First-principles data

compound & space group & theory & remark & valence-band spin splitting Δ_v [meV] & valence-band spin-splitting coefficient α [eV Å] & conduction band spin-splitting energy [meV] & conduction band spin splitting parameter α_c [eV Å] \\
\hline
C6H16O4SSn & P-1 & r2SCAN + SOC & - & 0.00 & 0.00 & 0.00 & 0.00 \\
K2AgNpO6 & I4/mmm & r2SCAN + SOC & Its Ag is formally divalent, but has no moment here. Opposed spins weren't tried, and may lie lower and have a far wider gap, so this state and its values may be false & 0.00 & 0.00 & 0.00 & 0.00 \\
Sb2OS2 (antimony oxysulfide) & P4/nmm & r2SCAN + SOC & - & 0.00 & 0.00 & 0.00 & 0.00 \\
C14H18F4I2N2S2 & P-1 & r2SCAN + SOC & - & 0.00 & 0.00 & 0.00 & 0.00 \\